First-principles data

According to r2SCAN meta-GGA, an In atom (bonded to 6 O; 3.85 Å from the defect) at interstitial H (charge -1; as H on metal; nearest metals In at 1.8 Å, In at 1.9 Å, In at 2.9 Å, In at 3.0 Å and Ga at 3.7 Å) in In-Ga-O in the amorphous phase (In:Ga at. ratio 2:1) (remark: not checked against measurements; a learned potential made the glass; usually not the lowest form at this charge; without the cell's charged background, about 0.2 eV higher per unit of positive charge; with the core hole its sign may differ) has an initial-state indium 1s core-electron binding energy minus its mean value in the film without defects of -0.24 eV and an initial-state In 1s core-level binding energy shift relative to the same atom in the defect-free structure of -0.20 eV.
At the DD-r²SCAN level, a Si_i center in zincblende SiC (net spin 1 μB at charge +3 and 2 μB at charge +2) (remark: the spin is unsure; depends on the cell's size) shows a (3+/2+) defect level above the top of the valence band of 1.95 eV and a (3+/2+) defect level below the bottom of the conduction band of 0.65 eV.
According to finite-field PBEsol, those unreacted O-H bonds that were held in place (1 per cell) around the step O-H* + O-HfCl3* → (O)2HfCl2* + HCl (earlier: HfCl4 binds at O-H and loses Cl as HCl) on a-HfO2 with 6.7 surface OH sites per nm² (1.2 nm² cell) (remark: not checked against measurements; one small patch, and a learned potential made the glass; each bond is taken as a local mode) has a total IR absorption intensity of these bonds' stretches in the step's initial state (E-field along the surface normal) of 33 km/mol.
At the r2SCAN meta-GGA level, a Ga atom (neighbours O at 1.82, 1.86 and 1.93 Å; H at 1.56 Å; nearest metal Zn at 2.84 Å; 1.56 Å from the defect) at an O vacancy holding one H (charge -1; as H on metal; the missing O was bonded to 1 In, 1 Ga and 1 Zn; nearest metals Ga at 1.8 Å, Zn at 2.5 Å, In at 2.6 Å, Zn at 3.0 Å and In at 3.5 Å) in non-crystalline In–Ga–Zn oxide with [In]:[Ga]:[Zn] = 4:2:3 (remark: such values missed their lab check; a learned potential made the glass; it may ionize in a larger cell; metals trap two of the electrons, and in HSE06 such forms are almost never as stable as charge +1; the sign means little, as η is near 1) shows a C_Q(⁷¹Ga) of 27.3 MHz and an asymmetry parameter η of the electric field gradient tensor of 0.92.
At the r2SCAN meta-GGA level, an extra Mg atom in amorphous SiOₓ with x = 1.75 (charge 0, mean over cells' lowest sites) (remark: not checked against measurements; the glass is a bond-switching model) shows a heat of solution relative to bulk Mg of 0.78 eV and a formation energy with μ_Mg set to the energy of an isolated Mg atom of -0.93 eV.
According to transition-state theory on HSE06-D3(BJ)//r²SCAN+rVV10 with a ωB97M-V cluster correction, the etch step (*O)SiF3 + CH3F(g) → *OCH3 + SiF4(g) (CH3F breaking the last Si-O back bond; once the site has reacted with 1 HF) on α-quartz SiO2(0001) surface with 9.7 geminal OH groups per nm² (1.44 nm² cell) (remark: r2SCAN+rVV10 missed its lab check on barriers; other bonds change too) has a log₁₀[r(1 Torr, 25 °C)/s⁻¹] for reaction from the gas phase (r per free site) of -65.1, a log₁₀[r(1 Torr, 250 °C)/s⁻¹] for reaction from the gas phase (r per free site) of -36.7, a log₁₀[r(1 Torr, 600 °C)/s⁻¹] for reaction from the gas phase (r per free site) of -21.4, a log10 of the rate constant in s⁻¹ for passage from the adsorbed state through the TS at 25 °C of -61.1, a log10 of the rate constant in s⁻¹ for passage from the adsorbed state through the TS at 250 °C of -30.6 and a log10 of the rate constant in s⁻¹ for passage from the adsorbed state through the TS at 600 °C of -14.4.
At the r2SCAN meta-GGA level, an O atom (of a hydroxyl; neighbours Zn at 2.05 Å (which has 4 O), Zn at 2.13 Å (4 O), In at 2.29 Å (6 O); H at 0.967 Å; 0.97 Å from the defect) at interstitial H (charge -1; as a hydroxyl; nearest metals Zn at 2.5 Å, Zn at 2.6 Å, In at 2.8 Å, Ga at 3.0 Å and In at 3.2 Å) in non-crystalline In–Ga–Zn oxide with [In]:[Ga]:[Zn] = 2:1:3 (remark: not checked against measurements; a learned potential made the glass; it may ionize in a larger cell; metals trap two of the electrons, and in HSE06 such forms are almost never as stable as charge +1; includes a lasting rearrangement of the glass; without the cell's charged background, about 0.2 eV higher per unit of positive charge; with the core hole its sign may differ) shows an initial-state oxygen 1s core-electron binding energy minus its mean value in the film without defects of 0.95 eV and an initial-state O 1s core-level binding energy shift relative to the same atom in the defect-free structure of 1.20 eV.
According to DFT (PBEsol), a Rh_Fe center in bcc Fe (space group Im-3m) (remark: the same calculation in RPBE missed its lab check) has a relaxation volume of 5.4 Å3, a slope of the defect formation energy versus biaxial strain in the (110) plane (tensile positive) of -93 meV/% and a formation energy change per unit tensile strain under [100] uniaxial stress of -23 meV/%.
At the DD-r²SCAN level, the (Fe_Ga + P_N) complex in α-GaN (in its lowest form at each charge) (remark: not checked against measurements) shows a minimum principal component of the elastic dipole tensor for q = 0 (positive = expansive) of 17.5 eV, an intermediate eigenvalue of the elastic dipole tensor in charge state 0 (positive for lattice expansion) of 20.0 eV and a highest principal component of the elastic dipole tensor, P_max (charge state 0, positive for expansion of the host) of 20.0 eV.
According to RPBE on rescaled r²SCAN geometries, Cl trapped at a vacancy of Co in CoSi (space group P2_13) (Cl next to 5 Si and 2 Co) (remark: not checked against measurements; the small cell strains the interstitial, raising its energy) has a binding energy of interstitial chlorine to the vacancy excluding ZPE (positive for attraction) of 3.46 eV and a Cl–vacancy binding energy (relative to interstitial Cl, positive for attraction, with r2SCAN ZPE correction) of 3.49 eV.
At the r2SCAN meta-GGA level, an ordered alloy with Hf on 1 of 8 Ti sites in TiN (space group Fm-3m) (neutral Ti7HfN8 cell of symmetry Fm-3m, in tension along [100], other stresses relaxed) shows a bond distance r_Ti–N (bond with the largest elongation, ε_tensile = 12.5%) of 2.431 Å, a bond distance r_Ti–N (bond with the largest elongation, ε_tensile = 13.8%) of 2.469 Å, a bond distance r_Ti–N (bond with the largest elongation, ε_tensile = 15%) of 2.502 Å and a bond distance r_Ti–N (bond with the largest elongation, ε_tensile = 17.5%) of 2.576 Å.
At the r2SCAN meta-GGA level, vacancy-mediated Re diffusion in W2C (space group P-31m) (on W's site, paired with a vacancy of W) shows a Bader charge on Re at the saddle point of 0.29 e, a m_Re at the TS of 0 μ_B, a relaxation volume ΔV_rel at the transition state of -4.3 Å3, a shortest Re–C separation in the transition-state geometry of 2.06 Å and a shortest Re–W separation in the transition-state geometry of 2.61 Å.